Calculations on monoclinic Pd2RbCs3C4 (Cm) with PET-OMAD-S (machine-learned potential) yield an aggregate shear-wave velocity V_S of 1.627 km/s and an elastic-constant Debye temperature T_D of 179.9 K.
With DFT-PBEsol, we obtain for tetragonal GaAlCu2Se4 (I-4) an aggregate shear-wave velocity V_S of 2.400 km/s and an elastic-constant Debye temperature T_D of 287.9 K.
With PET-OMAD-S (machine-learned potential), we obtain for rhombohedral Hf2LuB6 (R-3m) an aggregate shear-wave velocity V_S of 4.305 km/s and an elastic-constant Debye temperature T_D of 654.4 K.
Calculations on rhombohedral GaScN2 (R-3m) ((0001) plane strained biaxially by +1%) with DFT-PBEsol yield an aggregate shear-wave velocity V_S of 4.116 km/s and an elastic-constant Debye temperature T_D of 626.3 K.
Calculations on RuOsAl4 (Cmmm) with DFT-PBEsol yield an aggregate shear-wave velocity V_S of 4.158 km/s and an elastic-constant Debye temperature T_D of 571.1 K.
Calculations on cubic Ca4SO3 (Pm-3m) with DFT-PBEsol yield an aggregate shear-wave velocity V_S of 4.523 km/s and an elastic-constant Debye temperature T_D of 588.5 K.
Calculations on tetragonal AlIn2P2Sb (I-4m2) with DFT-PBEsol yield an aggregate shear-wave velocity V_S of 2.474 km/s and an elastic-constant Debye temperature T_D of 277.1 K.
Calculations on trigonal AlSrSiH (P3m1) ((0001) plane strained biaxially by -1.5%) with DFT-PBEsol yield an aggregate shear-wave velocity V_S of 3.683 km/s and an elastic-constant Debye temperature T_D of 462.0 K.
Calculations on monoclinic Cd4Te3Se (Cm) with DFT-PBEsol yield an aggregate shear-wave velocity V_S of 1.536 km/s and an elastic-constant Debye temperature T_D of 160.9 K.
Calculations on orthorhombic AlGaInSb3 (Imm2) with DFT-PBEsol yield an aggregate shear-wave velocity V_S of 2.248 km/s and an elastic-constant Debye temperature T_D of 237.8 K.
With PET-OMAD-S (machine-learned potential), we obtain for cubic K3CsBr4 (Pm-3m) an aggregate shear-wave velocity V_S of 1.508 km/s and an elastic-constant Debye temperature T_D of 147.7 K.
With DFT-PBEsol, we obtain for tetragonal Zn2SeS (P-4m2) an aggregate shear-wave velocity V_S of 2.552 km/s and an elastic-constant Debye temperature T_D of 309.1 K.